At the r2SCAN+U level, SrNi4O8 (space group R-3m) shows a largest site-resolved magnetic moment of 1.68 Bohr magnetons, a Js of 0.00 T and a FM stabilisation energy against the most favourable competing order of -3 meV per magnetic atom.

At the r2SCAN meta-GGA level, a (001)-oriented surface of tetragonal W6GeSi (space group P4mm, #99) (remark: on the Si side of (001), nearest to Si) shows a DFT-r2SCAN reaction barrier for H2O dissociation from the adsorbed molecular precursor of 0.22 eV and a r2SCAN TS energy for H2O dissociation relative to the gas-phase molecule and clean surface of -0.03 eV.

At the HSE06+D3 level, TlIn3O3(OH)5F (space group Cm) shows a calculated lowest direct bandgap of 2.91 eV, a calculated electronic band gap Eg with SOC included of 2.89 eV, a theoretical density of 6.39 g/cm3 and an energy relative to competing phases of 9 meV atom⁻¹.

At the r2SCAN+U+rVV10 level, rhombohedral TiGeO3 (space group R-3, #148) shows a theoretical density of 4.05 g/cm3 and an energy relative to competing phases of 119 meV atom⁻¹.

According to r2SCAN+rVV10, triclinic (As4S5)(S8)3 (space group P1, #1) has a mean atomic volume of 27.5 Å³ per atom.

According to r2SCAN meta-GGA, Na3Ga3W2O12 (space group Ia-3d) has a mean atomic volume of 11.9 Å³ per atom.

At the r2SCAN meta-GGA level, cubic Ti3VC3N (space group I4132, #214) shows a calculated energy gap of 0.00 eV.

At the HSE06, as a correction to r2SCAN level, a (001)-oriented surface of monoclinic Ca2ErTaO6 (space group P21/c, #14) (remark: from the mean of two faces 1.2 eV apart; about 1.1 eV more on a face of like energy; 4f levels left out) shows a HSE06 electron affinity of 0.67 eV and an IP_HSE06 of 6.41 eV.